DFT results

formula  symmetry  system  theory  mean electron effective mass [m_e]
NbTaLa2O8  C2, no. 5  biaxial ε∥ = +1.6%, (100) plane  SCAN  2.47